Simulation summary

Calculations on a 180° ferroelectric domain wall lying in the (21-30) plane of wurtzite BeO (IDB* structure, kink-kink separation 2.5 cells, kink-mediated wall motion using the existing kinks, ε_biax = -4% (⊥ polar axis)) with r2SCAN+rVV10 yield a mean Be bond length in the bulk-like region of a domain of 1.606 Å, a lav(Be), domain wall of 1.598 Å and an average Be bond length in the activated state for wall propagation of 1.594 Å.